DFT results

Cr2SrF6 [P-31m] by r2SCAN => largest spin moment on one atom 3.451 μB
MnCaBr6 [C2] by LDA+U => largest spin moment on one atom 3.575 μB
V4SiTe8 [F-43m] by HSE06 => largest spin moment on one atom 2.127 μB
zircon-type gadolinium arsenate by PBE0 => largest spin moment on one atom 6.948 μB
MoSbF6 [R-3] by HSE06 (remark: doubtful: it relaxed to a cell whose proportions differ from the given one's by over 8%) => largest spin moment on one atom 2.021 μB
LiFeBa2 [R3m] by SCAN+rVV10 => largest spin moment on one atom 2.623 μB
GaPrSe2 [Pm] by r2SCAN => largest spin moment on one atom 1.919 μB
Mo3WO8 [Pm-3m] by r2SCAN => largest spin moment on one atom 1.408 μB
CuGeF6 [P-1], (001) biaxial strain, ε = -0.5% by sX-LDA => largest spin moment on one atom 0.915 μB
ilmenite-type NiMnO3 [R-3], -3% biaxial strain parallel to (0001), zero out-of-plane strain by r2SCAN => largest spin moment on one atom 2.447 μB, energy relative to the unstrained cell 29.78 meV/atom, mean in-plane stress, positive in tension -18.23 GPa; vs experiment: unstrained NiMnO3 (R-3): ordered moment 2.2 μB (for Mn, neutron diffraction)
Ga3GdO6 [R3], +2.4% strain applied along the [0001] axis by PBEsol+SOC => largest spin moment on one atom 6.736 μB, largest orbital moment on one atom, in size 0.018 μB
TlMoOCl4 [C2], +1.5% biaxial strain parallel to (100), zero out-of-plane strain by vdW-DF-C09 => largest spin moment on one atom 0.735 μB, energy relative to the unstrained cell 2.295 meV/atom, mean in-plane stress, positive in tension 1.078 GPa